First-principles data

Calculations on La-substituted polar orthorhombic HfO<sub>2</sub> with La on 12.5% of cation sites and 3.12% of the O sites vacant to compensate it ((001) thin film under +2% epitaxial strain, equal biaxial, one Hf<sub>28</sub>La<sub>4</sub>O<sub>62</sub> SQS supercell, single-domain, Cartesian 1 along the longest lattice vector of the polar cell, 3 along +P with fluorite as the zero of polarization) with r²SCAN+rVV10 (remark: not checked against measurements; the polar phase is strongly distorted) yield a second-order elastic constant C44 of 73 GPa, a second-order elastic constant C55 of 46 GPa and a second-order elastic constant C66 of 69 GPa.